Calculated properties

LAK on r²SCAN geometries predicts that a Ga atom (bonded to 5 O; to 4 O without the defect; 2.34 Å from the defect) at interstitial H (charge +1; as a hydroxyl; nearest metals Ga at 2.3 Å, Ga at 2.6 Å, In at 2.8 Å, Zn at 2.9 Å and In at 3.0 Å) in InGaZnO4 (amorphous, quench rate = 3 K/ps) (remark: such values missed their lab check; a learned potential made the glass; includes a lasting rearrangement of the glass) has a ⁷¹Ga quadrupolar coupling constant C_Q of -18.7 MHz.
HSE06 on r²SCAN geometries predicts that an In atom (with a share of the trapped electrons; neighbours O at 2.12, 2.37, 2.39, 2.40 and 2.50 Å; nearest metal Zn at 2.70 Å; 2.66 Å from the defect) at interstitial H (charge -1; as a hydroxyl; nearest metals Zn at 2.5 Å, Zn at 2.5 Å, In at 2.7 Å, Ga at 2.7 Å and Zn at 3.2 Å) in amorphous InGaZnO_x (In/Ga/Zn molar ratio 2/1/3) (remark: such values missed their lab check, which had only other elements; a learned potential made the glass; it may ionize in a larger cell; metals trap two of the electrons, and in HSE06 such forms are almost never as stable as charge +1) has a ¹¹⁵In quadrupole coupling C_Q (eQV_zz/h) of -244 MHz and an EFG asymmetry parameter η of 0.38.
r²SCAN+rVV10//rev-vdW-DF2 predicts that cleavage of hydrogen from surface-bound CHCHCHCHC, with CCHCHCHC and H both staying adsorbed, on Mo5Si3(110) terminated by silicon (remark: the same calculation in rev-vdW-DF2 missed its lab check) has an activation energy from the adsorbed reactant of 0.73 eV.
r²SCAN with a full core hole gives an O atom (of a hydroxyl; neighbours Ga at 1.94 Å (which has 4 O), Zn at 2.19 Å (5 O), Zn at 2.31 Å (4 O); H at 0.973 Å; 0.97 Å from the defect) at interstitial H (charge +1; as a hydroxyl; nearest metals Zn at 2.4 Å, Ga at 2.5 Å, In at 2.7 Å, Zn at 2.8 Å and Ga at 3.1 Å) in amorphous InGaZnO_x (In/Ga/Zn molar ratio 2/1/1) (remark: such values missed their lab check; a learned potential made the glass) a shift in the O K-edge absorption threshold with respect to the same atom without the defect of 1.73 eV and an O K-edge absorption centroid shift relative to the same atom without the defect of 0.71 eV.